Simulation summary

* CuMn4O8 (R-3m): PBEsol mean atomic volume 10.5 Å3/atom
* cubic BaCl2: HSE06@PBE calculated Eg^dir 6.864 eV